Crystal & Symmetry & Case & Functional & Remark & Result & measured \\
\hline
trigonal ordered Cd$_{0.75}$Hg$_{0.25}$Te & P3m1 & (11$\bar{2}$0) face, 11.5 Å thick & PBEsol & - & electron affinity (EA) 4.06 eV & - \\
trigonal yttrium fluoride YF$_{3}$ & P$\bar{3}$c1 & - & HSE06 & - & ΔE$_{f}$ -4.30 eV per atom & YF3 (orthorhombic, Pnma): formation enthalpy = -1718 kJ/mol \\
SnSi3Ge4C8 & Fmm2 & - & LDA & doubtful: it includes the strain energy of another functional's geometry & ΔE$_{f}$ 0.24 eV per atom & - \\
monoclinic calcium magnesium yttrium oxide CaMgY$_{2}$O$_{8}$ & Cm & - & r²SCAN & - & calculated density 3.998 g cm⁻³; average nearest-neighbour interatomic distance 1.886 Å; a-axis length 13.65 Å; b-axis length 3.672 Å; c 6.569 Å; conventional-cell β 110.9 deg & - \\
monoclinic lithium tantalum nitride Li$_{2}$Ta$_{3}$N$_{5}$ & C2/m & (100) face, 9.7 Å thick & r²SCAN & - & WF 2.98 eV & - \\
Ti3VFe4 & P4/mmm & - & r²SCAN & doubtful & N(E) within ~0.4 eV of E$_{F}$ 0.645 states/eV per atom; degree of spin polarisation around E$_{F}$ -1.00 %; maximum atom-resolved spin moment 2.296 μB & - \\
Ge4SSe3 & Cmc21 & sheet, 1 layer & HSE06 & - & ionisation energy 4.88 eV & - \\
cubic CaSiO3 perovskite & Pm-3m & Pd substituting for Ca, 12.5% Pd & r²SCAN & - & net spin magnetization integrated over the cell 2 μB; maximum atom-resolved spin moment 1.340 μB & - \\